Computed values

| Crystal | Space group | System | Functional | Remark | Result | measured |
|---|---|---|---|---|---|---|
| CdZnSSe | Pm | Bi substituting for S (site 1 of 4), 12.5% Bi | DD-PBE0 | - | calculated gap between filled and empty levels 0.000 eV; net spin moment of the cell 1 μB; largest spin moment on one atom 0.248 μB | - |
| Ti$_{2}$Hf$_{3}$S$_{5}$Se$_{5}$ | Cm | - | HSE06 | doubtful: it includes the strain energy of another functional's geometry | formation energy -1.5 eV per atom | - |
| HgZn$_{3}$Ge$_{2}$Te$_{8}$ | C2 | - | PET-OMAD-S (machine-learned potential) | - | formation energy -0.2 eV per atom | - |
| YCu3Ga2 | Cmmm | neutral Ga vacancy, 36-atom cell, from the pure elements | PBEsol | - | formation energy 1.9 eV | - |
| (11$\bar{2}$0)-oriented Al$_{2}$BP$_{2}$As surface | P3m1 | 9.2 Å thick layer | LDA | - | ionization potential 5.3 eV | - |
| NbS2 | R-3m | - | GFN1-xTB (tight binding) | - | calculated band gap 0.0 eV | NbS2 (2H, P63/mmc): band gap 0 eV (a metal, no gap) |
| Zr$_{5}$Te$_{6}$ | P$\bar{3}$m1 | - | AM05 | doubtful: it includes the strain energy of another functional's geometry | formation energy -0.9 eV per atom | - |
| Ga$_{6}$NP$_{2}$As$_{3}$ | Pm | aluminum dopant on a gallium site (site 6 of 6), 1 out of 12 | r2SCAN+rVV10+SOC | - | substitution energy -0.3 eV | - |
| MgZn3STe3 | Amm2 | - | AM05 | doubtful: it includes the strain energy of another functional's geometry | formation energy -0.5 eV per atom | - |
| rhombohedral LaAlO3 | R-3c | Bi substituting for Al, 1 in 8 | r2SCAN | - | substitution energy 9.3 eV | - |
| (110)-oriented InCuPtMg surface | F$\bar{4}$3m | 9.0 Å thick layer | r2SCAN | - | surface energy 0.9 J/m² | - |
| (11$\bar{2}$0)-oriented AcNaTe$_{2}$ surface | R$\bar{3}$m | 4.7 Å thick layer | N12-SX | doubtful: it includes the strain energy of another functional's geometry | surface energy 0.4 J/m² | - |